Computed values

Compound  Space group  System  Theory  Result
AuPdSn2  P-3m1  -  PW91  density of states within about 0.2 eV of the Fermi level 0.367 states/eV per atom; mean Fermi velocity 9.241 10⁵ m/s
Nb2Cr2CN (110)  No. 99  8.6 Å film  WC  density of states within about 0.2 eV of the Fermi level 0.623 states/eV per atom